According to hybrid DFT (HSE06), N on O's site next to interstitial H in monoclinic HfO2 (space group P21/c) (on the O site with 3 Hf neighbours at a mean 2.08 Å, net spin 1 μB at charge +3 and 0 μB at charge +2, in a metastable form at charge +2) (remark: one charge is never the lowest (negative U); it has rearranged away from the named sites; the pair isn't bound at some charges; such energies were too low in their lab check) has a vertical emission energy if radiative (electron capture at charge +3) of 2.46 eV and a vertical photoionization energy (electron release from charge +2) of 5.50 eV.